Simulation summary

When WMo4C3 (I4/mcm) is calculated with r²SCAN, the near-Fermi-level density of states (DOS, window half-width ≈ 0.4 eV) is 0.530 states/eV per atom.
We ran SOGGA11 on tetragonal Ir2Mo3 (P4/mmm) and found that its enthalpy of formation is -0.21 eV per atom.
When TiRh7 (Fm-3m) (+2% biaxial strain in the (110) plane, other dimensions held) is calculated with WC (remark: doubtful: the k-mesh, or the interpolation on it, may be too coarse), the near-Fermi-level density of states (DOS, window half-width ≈ 0.2 eV) is 0.966 states/eV per atom.
We ran MACE-MPA-0 (machine-learned potential) on hexagonal Zr6TiLu (P-6m2) and found that its enthalpy of formation is 0.05 eV per atom.
When tetragonal Cu6SrAs2 (P4/mmm) is calculated with GGA-PBEsol, the near-Fermi-level density of states (DOS, window half-width ≈ 0.2 eV) is 0.308 states/eV per atom.
When orthorhombic BiScO4 (Cmmm) (under 2 GPa pressure) is calculated with GGA-PBEsol, the theoretical energy gap is 0.29 eV.
When monoclinic ordered In0.625Ga0.375As (C2/m) is calculated with LDA (remark: doubtful), the near-Fermi-level density of states (DOS, window half-width ≈ 0.4 eV) is 0.498 states/eV per atom.
We ran GGA-PBEsol on monoclinic ordered Ge0.5Sn0.5S0.75Te0.25 (Cm) and found that its mean atomic volume is 23.4 Å^3/atom.
We ran r²SCAN on orthorhombic SnCu2Te3 (Imm2) (ε_biax = +0.5% in the (010) plane) and found that its near-Fermi-level density of states (DOS, window half-width ≈ 0.2 eV) is 0.099 states/eV per atom, its strain energy per atom is 0.444 meV atom⁻¹ and its average in-plane stress (σxx + σyy)/2 (tensile > 0) is 0.488 GPa.
We ran HSE on cubic HfAu3NaTe4 (P-43m) (ε_biax = +1.2% in the (001) plane) and found that its mean atomic volume is 31.6 Å^3/atom.
We ran r²SCAN on tetragonal CuK5O2Te (P4/mmm) and found that its second-order elastic constant C33 is 50.86 GPa, its second-order elastic constant C44 is 8.03 GPa, its ν_VRH is 0.302, its longitudinal sound velocity vl (polycrystalline) is 3.893 km/s, its vt (polycrystal) is 2.073 km/s and its elastic-constant Debye temperature TD is 225.1 K.
We ran optB88-vdW on CsIrS2 (R3m) and found that its theoretical direct band gap is 1.469 eV.
We ran r²SCAN on trigonal Cu2SrGeSb2 (P-3m1) and found that its near-Fermi-level density of states (DOS, window half-width ≈ 0.2 eV) is 0.100 states/eV per atom.
When In2PAs (Pm) (+1% biaxial strain in the (100) plane) is calculated with GGA-PBEsol, the mean atomic volume is 27.1 Å^3/atom.
We ran HISS on Zr2Ag2Mg3Sn (Fmmm) and found that its mean atomic volume is 20.5 Å^3/atom.
When monoclinic Ga3Al2N3As2 (C2) (ε_biax = +3% in the (001) plane) is calculated with r²SCAN, the CBM effective mass is 0.13 mₑ.